1. Eu1 O9 Ra3 Ta2 (P-3m1): r2SCAN ρ × λ (worst axis) 347 ×10⁻¹⁶ Ω m², transport spin polarization 100 %
2. Fe1 Ge4 Ni1 (I4/mcm): r2SCAN electric field gradient Vzz at Ge 5.00 ×10²¹ V/m², Ge quadrupolar asymmetry parameter ηQ 0.79, Ge quadrupolar coupling constant CQ (absolute value) 23.7 MHz, highest Ge NQR frequency 3.74 MHz